tetragonal Co₄Pt₄Ga [I4/mmm] | r²SCAN | V/N 13.4 Å^3/atom
ScBN2 [I-42d] | r²SCAN | V/N 8.6 Å^3/atom
rhombohedral NaFeSe₂ [R3] | r2SCAN+rVV10 | V/N 27.0 Å^3/atom
Ni2NbO5 [Cc] | r2SCAN+U | V/N 10.3 Å^3/atom
hexagonal Y₄Mn₃Co₃Al₂ [P-6m2] | r²SCAN | V/N 18.2 Å^3/atom
Ti3Mn3SnGe2 [P-62m] | r²SCAN | V/N 16.4 Å^3/atom
Ba4CoS5 [Pca21] | r²SCAN | V/N 30.1 Å^3/atom
monoclinic TiRu₂O₇ [P2₁/c] | r2SCAN+rVV10 | V/N 10.4 Å^3/atom